Calculated properties

orthorhombic MnMoN2 [Pbcm, orthorhombic] was studied in r2SCAN meta-GGA, where its maximum on-site magnetic moment equals 3.81 Bohr magnetons, its net magnetization equals 0.00 T and its energy advantage of parallel spin alignment over the best alternative arrangement equals -307 meV per magnetic atom. orthorhombic MgAlCrS4 [Imma, orthorhombic] was studied in r2SCAN+rVV10, where its maximum on-site magnetic moment equals 2.77 Bohr magnetons, its net magnetization equals 0.00 T and its energy advantage of parallel spin alignment over the best alternative arrangement equals -7 meV per magnetic atom. monoclinic Pr5Ir2O12 [C2/m, monoclinic] was studied in r2SCAN meta-GGA (remark: 4f moments left out), where its maximum on-site magnetic moment equals 0.61 Bohr magnetons, its net magnetization equals 0.00 T and its energy advantage of parallel spin alignment over the best alternative arrangement equals -22 meV per magnetic atom. Within r2SCAN+rVV10, Cs2MnTe2 [Ibam] is found to have a maximum on-site magnetic moment of 4.33 Bohr magnetons, a net magnetization of 0.00 T and an energy advantage of parallel spin alignment over the best alternative arrangement of -95 meV per magnetic atom.